First-principles data

Task: estimate the r2SCAN+rVV10 result for TlSi3P2 (C2/m).
Answer: volume 21.8 A^3/atom

Task: estimate the DFT (r2SCAN) result for Mg3Ga8Al2Sn3P16 (Pmn21).
Answer: magnetization M 0.00 μB per atom

Task: estimate the DFT (r2SCAN) result for a (1 0 2)-oriented CuV2O6 surface (P21/c).
Answer: surface energy γ 0.52 J/m²

Task: estimate the DFT (r2SCAN) result for ringwoodite (Mg2SiO4).
Answer: hole self-trapping energy 0.86 eV and separation between the STH level and the top of the valence band 2.25 eV

Task: estimate the DFT (r2SCAN) result for PbHg10Ge4Te20 (I-4).
Answer: volume 34.1 A^3/atom

Q: What does DFT (r2SCAN) give for PbZn16Hf15O48 (R3)?
A: The volume is 11.6 A^3/atom.

Q: What does r2SCAN+U give for PtTi2O6 (P42/mnm)?
A: The magnetization M is 0.00 μB per atom.

Task: estimate the r2SCAN+rVV10 result for TiNF (P4/mmm).
Answer: theoretical density 4.19 g/cm3, energy above the convex hull of competing phases 66 meV atom⁻¹, cohesive energy (E_coh) 6.04 eV atom⁻¹ and density of states at the Fermi energy 0.02 per eV per atom